Simulation summary

Rb2Ra2Mn3TeO12 in P-3m1, No. 164 | r²SCAN+U | G 21 GPa | modulus of elasticity 56 GPa
CaSc4In2S8 in C2/m | r²SCAN+rVV10 | crystal density 3.41 g/cm3 | formation energy ΔEcp relative to the most competing phases 24 meV/atom | cohesive energy per atom 5.15 eV/atom
Ta2ReP in I-42m | r²SCAN+rVV10 | crystal density 15.80 g/cm3 | cohesive energy per atom 7.59 eV/atom | total DOS at the Fermi energy 0.522 per eV per atom
HgAsO3I in P-1, No. 2 | HSE06 hybrid DFT | theoretical Eg (direct) 2.31 eV | theoretical fundamental gap including spin–orbit effects 2.03 eV
PdAuRe2N4 in P-6m2, No. 187 | r2SCAN meta-GGA | mean atomic volume 11.4 A^3/atom
Sc2ZrWOs4 (113) surface in P4/mmm, No. 123 | r2SCAN meta-GGA | E_surf 2.86 J/m²
Ta3WNi2N in Fd-3m, No. 227 | r2SCAN meta-GGA | crystal density 15.21 g/cm3 | formation energy ΔEcp relative to the most competing phases -11 meV/atom | cohesive energy per atom 7.18 eV/atom | total DOS at the Fermi energy 0.23 per eV per atom
SrCuRhS3 in P-31m | r2SCAN meta-GGA | magnetization M 0.00 μB/atom
CaNi2O4 in Fddd, (113) surface | r2SCAN meta-GGA | E_surf 0.82 J/m²
CaLa15ThIr15O48 in P1 | r²SCANh | theoretical Eg 1.97 eV
Ca3Si2Te6 in P-31c, No. 163 | r2SCAN meta-GGA | crystal density 4.13 g/cm3 | formation energy ΔEcp relative to the most competing phases 30 meV/atom | cohesive energy per atom 3.73 eV/atom
ordered Hf0.5Ti0.5Fe in P4/mmm, No. 123 | r2SCAN meta-GGA | G 109 GPa | modulus of elasticity 275 GPa
Cu3Ga7Al4(NH3)4Te2Se16 in C2, No. 5 | HSE06 hybrid DFT | theoretical Eg (direct) 1.25 eV
CoIrGa2 in P4/mmm, No. 123 | r2SCAN meta-GGA | G 78.5 GPa | modulus of elasticity 208 GPa
LiAl2AsS2 in I-4m2, No. 119, germanium dopant on an arsenic site (GeAs) | the study of a defect (r²SCAN+rVV10, along one configuration coordinate) | acceptor emission bandwidth at RT 0.38 eV | Huang-Rhys factor of the defect 9.4
BaMg3GeN4 in P-1, No. 2 | r2SCAN meta-GGA | bulk modulus K 118 GPa